DFT results

Calculations on zinc-blende SiGe (under uniaxial strain of +2% in the [111] direction, other dimensions fixed) with LDA (remark: doubtful: the k-points may have missed a band edge, or a crossing of bands) yield an effective mass of electrons of 0.28 mₑ. Calculations on NbPBr (#187) (ε_biax = +0.75% in the (0001) plane) with PBE+D3(BJ) yield a lattice parameter a of 3.287 Å, a unit-cell parameter c of 12.51 Å, a density of 5.785 g/cm^3, a mean nearest-neighbour distance of 2.582 Å, a smallest first-neighbour distance of phosphorus of 2.509 Å and a largest P–ligand distance in the first coordination shell of 2.509 Å.